triclinic AlBr₄Cl₄I [P1]
functional: rev-vdW-DF2
D_calc: 3.12 g/cm³

tetragonal Cl₂Hg₃Se₂ [P-4m2]
functional: r2SCAN+rVV10
D_calc: 7.03 g/cm³
E_hull (compound itself excluded from the hull): 131 meV/atom
E_coh per atom: 1.92 eV atom⁻¹
lab value: Cl2Hg3Se2 (cubic, I213): density 7.65 g/cm³ (X-ray density)

Ba5Sb2Te5F6 [Pm]
functional: rev-vdW-DF2
D_calc: 5.54 g/cm³
E_hull (compound itself excluded from the hull): 25 meV/atom

rhombohedral AlLi₅MgSi [R3m]
functional: DFT-r2SCAN
D_calc: 1.44 g/cm³
E_hull (compound itself excluded from the hull): 63 meV/atom
E_coh per atom: 2.39 eV atom⁻¹
N(EF): 0.31 per eV per atom

monoclinic strontium selenite [P2₁/m]
functional: r2SCAN+rVV10
D_calc: 4.76 g/cm³
E_hull (compound itself excluded from the hull): -134 meV/atom
E_coh per atom: 4.75 eV atom⁻¹

PdO2 [P63mc]
functional: r2SCAN+rVV10
D_calc: 6.82 g/cm³
E_coh per atom: 3.85 eV atom⁻¹
lab value: PdO2 (rutile, P42/mnm): density 7.44 g/cm³ (powder, pycnometric)

tetragonal Au₄Cd₂Na [I4/mmm]
functional: DFT-r2SCAN
D_calc: 12.31 g/cm³
E_hull (compound itself excluded from the hull): 12 meV/atom
E_coh per atom: 2.69 eV atom⁻¹
N(EF): 0.20 per eV per atom

tetragonal HSi₂Ti₂Y₂ [I4/mmm]
functional: r2SCAN+rVV10
D_calc: 4.47 g/cm³
E_hull (compound itself excluded from the hull): 32 meV/atom
E_coh per atom: 5.13 eV atom⁻¹
N(EF): 0.68 per eV per atom